Calculated properties

Compound	Symmetry	Case	Method	Remark	Smallest eigenvalue of the on-site force-constant matrix of Hf [eV/Å²]	on-site force constant of Hf along the intermediate principal axis [eV/Å²]	on-site spring constant k_max of hafnium in the direction of greatest stiffness [eV/Å²]
ZnInGaO4	R3m, #160	hafnium-on-zinc substitution, modeled as ordered, charge state q = +2	HSE06 hybrid DFT	its small supercell probably lowers the symmetry	29.7	33.9	33.9
4H-SiC	-	hafnium-on-carbon substitution, 4H structure, neutral defect, hafnium relaxed away from the hexagonal carbon site, resembling an interstitial-vacancy complex	HSE06 hybrid DFT	from a small supercell, whose images affect the defect strongly	15.5	38.7	38.7